Calculated properties

PBEsol run on ordered Cs1.5Rb0.5Se3 (Cm) finished: atomic volume = 35.2 Å3/atom
r²SCAN run on Ge4N8SiSn (Pm) finished: atomic volume = 12.6 Å3/atom